Calculated properties

With LDA, we obtain for Na2PtS2 in Immm (remark: doubtful) a CBM effective mass of 0.39 m_0.
With r2SCAN+rVV10, we obtain for AsIn3S3 in Cm a CBM effective mass of 0.14 m_0.